DFT results

Within r²SCAN+rVV10, the etch step (*Si)SnF3 → *SiF + SnF2(g) (SnF2 leaving; once the site has reacted with 2 F2; Sn in place of the reacting Si atom) on dimerized Si(100)-(2×1) with one terminal Si-F bond per dimer atom (cell area 1.18 nm²) (remark: may include the relief of strain in an etched pit) is found to have a dipole moment change Δμz per cell (z pointing out of the surface, after minus before the step, any volatile product removed) of 0.21 e Å.
the reaction HI* → H* + I* on Mo(110) precovered with 2.3 (Cp) per nm² (supercell area of 1.75 nm²) was studied in RPBE//rev-vdW-DF2 (remark: any barrier to entering the layer is left out; the saddle is mainly another motion than the bond's breaking), where its Ea,app (from the gas-phase reactant) equals 0.09 eV.
Within DFT-r2SCAN, a Ga atom (bonded to 4 O; 3.17 Å from the defect) at an O vacancy (charge +2; the missing O was bonded to 1 In and 2 Ga; nearest metals Ga at 1.8 Å, In at 2.4 Å, Ga at 2.7 Å, Ga at 3.2 Å and In at 3.6 Å) in amorphous In-Ga-Zn oxide (In:Ga:Zn = 1:1:2) (remark: such values missed their lab check; a learned potential made the glass) is found to have a ⁷¹Ga quadrupole coupling C_Q (eQV_zz/h) of 19.6 MHz and a η (EFG) of 0.80.
A surface Ti atom (bonded to H and 9 Ti, and to O of the adsorbate; 0.1 Å above the adsorbate-free surface's top heavy atom; one of 2 alike) beside reacted iPrOH (split into C3H7O (on Ti) and H (on Ti)) on clean (0001) surface of titanium (coverage 0.84 × 10¹⁴ cm⁻²) was studied in RPBE ΔSCF on r²SCAN+rVV10 geometries (remark: its lab check passed, but had no case like this; other products may be lower), where its Ti 2p3/2 BE (vs. EF, one-point calibration to experiment) equals 453.92 eV and its Ti 2p3/2 core-level shift with respect to the substrate line equals 0.19 eV.
polar orthorhombic (Pca21) Hf0.25Zr0.75O2 with Ba on 6.25% of the cation sites and compensating vacancies on 3.12% of the O sites (stress-free, one quasi-random Zr23Hf7Ba2O62 cell, lowest unconstrained path found for polarization reversal in 32 formula units) was studied in DFT-PBEsol (remark: not checked against measurements), where its polarization switching barrier equals 24.1 meV per formula unit.
Within r²SCAN on HSE06 geometries, Os on Si's site in alpha-quartz SiO2 (space group P3221) (charge +2, spin 1, about C2 symmetry) (remark: the ground state is unsure) is found to have a total net spin on oxygen atoms of 0.91 electrons, a total net spin on osmium atoms of 1.07 electrons and a total net spin on silicon atoms of 0.03 electrons.
Ag on the Al site (Ag_{Al}) in AlN (charge -1, spin 1/2, about C3v symmetry, nucleus: N with 3 Al at 1.86 to 1.87 Å and 1 Ag at 2.14 Å, with the most spin) was studied in r²SCAN on HSE06 geometries, where its ¹⁴N nuclear quadrupole coupling constant equals 3.23 MHz and its net unpaired spin inside the atomic Voronoi polyhedron equals 0.347 electrons.
IrCp(CO)2 adsorbed on Ir(211) precovered with 7.7 NH per nm² (1.82 nm² cell) was studied in RPBE//rev-vdW-DF2 (remark: the same calculation in rev-vdW-DF2 missed its lab check on clean surfaces), where its adsorption energy E_ads (negative = bound) equals -0.18 eV.
Within r²SCAN+rVV10, the reaction Ga-O + NH3 → Ga-NH2 + H-O of one molecule with one Ga-O bond in vitreous Ga2O3 (at one 1.79 Å bond picked for a low transition state and for a low product, with the attacked Ga bonded to 4 O, and the leaving O to 2 Ga at an angle of 103° to the bond, in the product) (remark: a learned potential made the glass; other bonds change too; the attacked bond doesn't fully break) is found to have a net Bader charge of the gallium atom under attack of 1.95 e, an atoms-in-molecules (AIM) net charge of the leaving oxygen of -1.28 e, a net atomic charge of the molecule's N from Bader analysis of -1.34 e and a partial charge (Bader) on the transferred H of 0.63 e.
Within r²SCAN+rVV10//rev-vdW-DF2, SiH3Cl* scission to SiH2Cl* + H* on Si-terminated IrSi (011) (axis convention b < a < c) precovered by 10.2 F nm⁻² (supercell area of 1.57 nm²) (remark: the same calculation in rev-vdW-DF2 missed its lab check on clean surfaces' barriers; the layer has a lower arrangement that the search missed; the saddle has no imaginary mode on a rigid slab; the surface itself rearranges; counts from the reactant's rearranged layer; the top may be too high, as its layer is in a higher form than the reactant's; the search may have missed a lower arrangement of the layer; may include a further rebuilding of the surface; DFT didn't follow the whole path; the clean surface's value is doubtful) is found to have a change in transition-state energy from the clean surface, with both energies relative to the gas of 0.02 eV.
Within ωB97M-V/SMD//B3LYP-D4, the second TS in the aqueous Hf-O bond-breaking reaction between HF and the Hf(OH)3-OHf(OH)3 cluster model of HfO2 (1 further explicit water, etchant at 1 mol/L, a path on which the metal first binds the new group; at this point: H transfer) is found to have a Wiberg bond index of the Hf–O bond to the leaving group of 0.73, an intrinsic atomic orbital (IAO) charge on the Hf center of 1.86 e and an IAO-derived partial atomic charge on the O being displaced of -0.86 e.
the reaction Ti(N(CH3)2)2Cl2* → Ti(CH3NCH2)(N(CH3)2)Cl2* + H* on Al-terminated Al3Ti(110) precovered with 8.6 Cl per nm² (supercell area of 1.4 nm²) was studied in harmonic transition-state theory on RPBE//rev-vdW-DF2 (remark: the surface itself rearranges; may include a further rebuilding of the surface; the layer is metastable; may be too fast, as any rise to the separated fragments isn't counted), where its log10(reaction probability per collision from the gas) at 300 °C, site blocking by the layer ignored equals -22.4.
The etch step (*Ge)GeH2F → *GeF + GeH2(g) (GeH2 leaving) on hydrogen-terminated germanium (111) with one Ge-H bond per top-layer atom (cell area 1.25 nm²) was studied in r²SCAN+rVV10, where its length of the new germanium–fluorine bond in the reaction product equals 1.77 Å.
Within HISS, Fe on the Zr site (Fe_{Zr}) in baddeleyite (ZrO2) (spin magnetic moments of 6 and 5 μB in charge states +2 and +1, respectively) (remark: the host itself traps this carrier about as well; this method missed its lab check) is found to have a charge-state transition level (+2/+1) referenced to the VBM of 0.88 eV and a charge-state transition level (+2/+1) under the CBM of 5.25 eV.
Within LAK on r²SCAN geometries, an O atom (bonded to 2 In and 2 Zn; 3.31 Å from the defect) at an O vacancy holding one H (charge +1; as H on metal; the missing O was bonded to 2 In and 2 Zn; nearest metals Zn at 2.0 Å, In at 2.1 Å, In at 2.4 Å, Zn at 2.5 Å and Zn at 3.5 Å) in amorphous In-Ga-Zn oxide (In:Ga:Zn = 2:1:3) (remark: such values missed their lab check; a learned potential made the glass) is found to have a nuclear quadrupole coupling constant C_Q of ¹⁷O of 3.09 MHz.
the carbon interstitial (C_i) in the vicinity of the SiO2–4H-SiC(11-20) interface (4H-SiC side of interface 2, 6.3 Å deep, C_1Si_2 in the +2 state, C_1Si_3 in the -2 state) was studied in DFT-HSE06 (remark: one site in one model; this method missed its lab check; includes rebonding), where its vertical transition level for charge 0 to -1 above the VBM of 4H-SiC equals 3.11 eV, its reorganisation energy released in charge state -1 after vertical charge transition from 0 equals 0.76 eV, its vertical transition level for charge -1 to 0 above the VBM of 4H-SiC equals 1.34 eV, its reorganisation energy released in charge state 0 after vertical charge transition from -1 equals 1.01 eV and its ΔQ = (Σ mi ΔR_i²)^½ between charge states 0 and -1 equals 11.7 amu^½ Å.